DFT results

With B3LYP-D4/C-PCM with 12 explicit outer waters, we obtain for the [MoO₂(OH)₂(H₂O)] species in an aqueous medium (trigonal bipyramidal, singlet) a mean bond length from Mo to oxo of 1.708 Å, a mean bond length from Mo to hydroxide of 1.882 Å, a mean bond length from Mo to water of 2.468 Å, a mean number of hydrogen bonds donated to the outer waters of 4 and a mean number of hydrogen bonds accepted from the outer waters of 5.